{"formula": "Fe1 Ni5 Pd12", "sg": "#65", "xc": "r²SCAN", "formation energy per atom [eV per atom]": -0.06}
{"formula": "Ru3(CO)6Cl6·8H2O", "sg": "#2", "xc": "r²SCAN+rVV10", "formation energy per atom [eV per atom]": -0.96}